bare Si(100), with buckled dimers (p(2×2)), band of the skeletal bend at CH2 bonded to C and N (one mode per cell) at the reacting site after the step Hf(NEtMe)4 → Hf(NEtMe)3* + NEtMe*, 1.2 nm² cell by r²SCAN+rVV10 (remark: the product may have lower forms) -> harmonic vibrational frequency 309 cm⁻¹, harmonic wavenumber after deuteration (H → D) 273 cm⁻¹
β-Si$_{3}$N$_{4}$(0001) (NH$_{2}$: 6.0 nm⁻², NH: 6.0 nm⁻²), band of the bend of CH bonded to two C and Hf (mixed with the C-C stretch of CH bonded to two C and Hf; the 3rd highest in wavenumber of 5 such; 6 modes per cell) at the reacting site after the step N-H* + Hf(MeCp)2Me(OMe) → N-Hf(MeCp)2(OMe)* + CH4, cell area 1.5 nm² by DFT-PBEsol (remark: such values missed their lab check in r2SCAN+rVV10; the product may have lower forms) -> intensity-weighted mean harmonic frequency 1046 cm⁻¹
(10$\bar{1}$0) surface of AlN with one NH$_{2}$ group bonded to each outermost aluminum and one hydrogen atom to each outermost nitrogen, band of the rock of CH3 bonded to C (mixed with the C-C stretch of CH3 bonded to C; N-C stretch of CH2 bonded to C and N; the 2nd highest in wavenumber of 3 such; 3 modes per cell) at the reacting site after the step N-H* + Hf(NEtMe)4 → N-Hf(NEtMe)3* + HNEtMe, cell area 0.9 nm² by r²SCAN+rVV10 (remark: noisy force constants; the product may have lower forms) -> intensity-weighted mean harmonic frequency 886 cm⁻¹, harmonic wavenumber after deuteration (H → D) 729 cm⁻¹
(101)-oriented alpha-cristobalite SiO$_{2}$ with 4.9 Q3 Si-OH surface sites per nm², band of the O-C stretch of CH3 bonded to O (mixed with the skeletal bend at Si bonded to C and three O; 2 modes per cell) at the reacting site after the step O-H* + Si(nPr)(OMe)3 → O-Si(nPr)(OMe)2* + MeOH, cell area 1.6 nm² by DFT-PBEsol (remark: such values missed their lab check in r2SCAN+rVV10; the product may have lower forms) -> intensity-weighted mean harmonic frequency 1080 cm⁻¹
clean GaN(10-10), band of the bend of NH bonded to three Ga (2 modes per cell) at the reacting site after the step H2O(g) → OH* + H* (at two bonded surface atoms (bare Ga and bare N)), cell area 1.3 nm² by rev-vdW-DF2 (remark: the product may have lower forms) -> intensity-weighted mean harmonic frequency 926 cm⁻¹
hydroxylated α-Al$_{2}$O$_{3}$(0001) with a bridging OH density of 15.3 nm⁻², band of the bend of OH bonded to two Al (the 2nd highest in wavenumber of 3 such; 2 modes per cell) at the reacting site before the step O-H* + SiMe2(NMe2)2 → O-SiMe2(NMe2)* + HNMe2, cell area 1.4 nm² by r²SCAN+rVV10 (remark: such values missed their lab check in r2SCAN+rVV10; less sure, as it couples to atoms that were held) -> intensity-weighted mean harmonic frequency 807 cm⁻¹, harmonic wavenumber after deuteration (H → D) 637 cm⁻¹
gaseous Os(OH), name: hydroxoosmium by ωB97X-D3(BJ) -> harmonic vibrational wavenumber (mode 1 of 3, in increasing order) 727 cm⁻¹, harmonic vibrational wavenumber (mode 2 of 3, in increasing order) 749 cm⁻¹, harmonic vibrational wavenumber (mode 3 of 3, in increasing order) 3814 cm⁻¹
gaseous CrBr2⁺, quartet, cation of: chromium dibromide by ωB97X-D3(BJ) -> harmonic vibrational wavenumber (mode 1 of 3, in increasing order) 61 cm⁻¹, harmonic vibrational wavenumber (mode 2 of 3, in increasing order) 324 cm⁻¹, harmonic vibrational wavenumber (mode 3 of 3, in increasing order) 450 cm⁻¹
β-gallium oxide in C2/m, C–C defect pair (CO–CO), charge -2, at a 3-fold site of O, Ci but nearly C2h symmetry, local vibrational mode: the 2nd highest of 3, shared by the defect's C and C by HSE06 at r²SCAN's lattice (remark: its lab check passed, but had no case like this; may lie within the host's longitudinal optical band) -> harmonic frequency 859 cm⁻¹
4H-SiC(0001), with one OH on each top Si atom, gain peak (mostly the antisymmetric deformation of CH3 bonded to Si; the lower in wavenumber of 2 such) in the infrared difference spectrum (after less before, reacting groups only, field normal to the surface, 20 cm-1 line width) of the step O-H* + SiMe3(NMe2) → O-SiMe3* + HNMe2, 1.0 nm² cell by r²SCAN+rVV10 (remark: an idealized termination; the product may have lower forms) -> harmonic vibrational frequency 1447 cm⁻¹
HfZrO$_{4}$ (HZO) in Pc, O–H defect pair (O$_{\mathrm{i}}$–H$_{\mathrm{i}}$), polar orthorhombic phase, Hf and Zr in alternate (001) planes, charge +1, at a 3-fold site of O, C1 symmetry, local vibrational mode: the 3rd highest of 4, a bend or wag of H across its bond to O by RPBE at r²SCAN's lattice -> harmonic frequency 937 cm⁻¹
gaseous VO2⁺, singlet, cation of: vanadium dioxide by ωB97X-D3(BJ) -> harmonic vibrational wavenumber (mode 1 of 3, in increasing order) 467 cm⁻¹, harmonic vibrational wavenumber (mode 2 of 3, in increasing order) 1161 cm⁻¹, harmonic vibrational wavenumber (mode 3 of 3, in increasing order) 1211 cm⁻¹
gaseous RhH2F⁻, doublet, anion of: fluorodihydridorhodium by ωB97X-D3(BJ) -> harmonic vibrational wavenumber (mode 1 of 6, in increasing order) 213 cm⁻¹, harmonic vibrational wavenumber (mode 2 of 6, in increasing order) 390 cm⁻¹, harmonic vibrational wavenumber (mode 3 of 6, in increasing order) 398 cm⁻¹, harmonic vibrational wavenumber (mode 4 of 6, in increasing order) 752 cm⁻¹, harmonic vibrational wavenumber (mode 5 of 6, in increasing order) 2026 cm⁻¹, harmonic vibrational wavenumber (mode 6 of 6, in increasing order) 2113 cm⁻¹
monoclinic hafnium oxide in P2$_{1}$/c, Si–S defect pair (SiHf–SO), charge 0, at a 4-fold site of O, C1 symmetry, local vibrational mode: the only one, mainly a stretch of O-Si by HSE06 at r²SCAN's lattice (remark: its lab check passed, but had no case like this; may lie within the host's longitudinal optical band) -> harmonic frequency 859 cm⁻¹
diamond (carbon), H–As defect pair (H$_{\mathrm{i}}$–As$_{\mathrm{C}}$), charge 0, C3v symmetry, local vibrational mode: the highest of 2, mainly a stretch of As-H by HSE06 at r²SCAN's lattice -> harmonic frequency 2839 cm⁻¹
HfSiO$_{4}$ (hafnium silicate) in I4$_{1}$/amd, H–B defect pair (H$_{\mathrm{i}}$–B$_{\mathrm{Si}}$), charge 0, C1 symmetry, local vibrational mode: the 2nd highest of 4 by PBEsol at r²SCAN's lattice (remark: its lab check passed, but had no case like this) -> harmonic frequency 1165 cm⁻¹
GaAs (gallium arsenide), Si–S defect pair (SiAs–SAs), charge 0, Cs symmetry, local vibrational mode: the 3rd highest of 3, mainly a stretch of Ga-Si by RPBE at r²SCAN's lattice -> ω$_{harm}$ (64-site cell, 1 k-point) 385 cm⁻¹